When FeCoC$_{2}$O$_{6}$ (R$\bar{3}$) is calculated with GGA-PBEsol, the theoretical bandgap energy is 0.00 eV.